Formula  Space group  Method  Lattice constant a [Å]  Lattice constant b [Å]  Lattice constant c [Å]
P2 Sr2 Zn1  C2/c  DFT (PBE)  9.008  12.52  6.225